Compound	Symmetry	Case	Method	Remark	Result
BiMg	No. 187	under biaxial strain of +1% in the (0001) plane	DFT-LDA	-	density of states within about 0.2 eV of the Fermi level 0.507 states/eV per atom; mean Fermi velocity 10.15 10⁵ m/s; energy relative to the unstrained cell 1.127 meV/atom; mean in-plane stress, positive in tension 0.204 GPa
NbTaC2	No. 187	-	DFT (PBEsol)	-	density of states within about 0.2 eV of the Fermi level 0.400 states/eV per atom; mean Fermi velocity 4.434 10⁵ m/s; shear modulus (Hill average) 153.9 GPa; Young's modulus (Hill average) 399.2 GPa; elastic constant C11 598.0 GPa; elastic constant C12 191.8 GPa
In4BSb5	No. 8	-	DFT (PBE)	doubtful	density of states within about 0.2 eV of the Fermi level 0.075 states/eV per atom
V2NbSi6	No. 21	-	DFT (PBE)	-	density of states within about 0.2 eV of the Fermi level 0.513 states/eV per atom
Heusler GaNi2Ti	No. 225	-	rev-vdW-DF2	-	density of states within about 0.2 eV of the Fermi level 0.851 states/eV per atom; mean Fermi velocity 2.848 10⁵ m/s
RuZrSr2O6	No. 87	uniaxially strained by +2.4% along [001]	DFT (PBE)	-	density of states within about 0.2 eV of the Fermi level 0.264 states/eV per atom; spin polarisation near the Fermi level -97.73 %; largest spin moment on one atom 1.336 μB
TaNbN2	P-6m2	+4.5% uniaxial strain along [11-20]	DFT (PBE)	-	density of states within about 0.2 eV of the Fermi level 0.072 states/eV per atom
Cu6AlGe	Pmm2	+2% biaxial strain in the (100) plane, other dimensions held	DFT (PBEsol)	-	density of states within about 0.2 eV of the Fermi level 0.287 states/eV per atom; energy relative to the unstrained cell 9.680 meV/atom; mean in-plane stress, positive in tension 6.050 GPa